{"formula": "fluorite-type PtSn2", "sg": "Fm-3m", "xc": "optB88-vdW", "density of states N(E) averaged over approximately EF ± 0.2 eV [states/eV per atom]": 0.392, "average electron speed at the Fermi level [10⁵ m/s]": 8.658}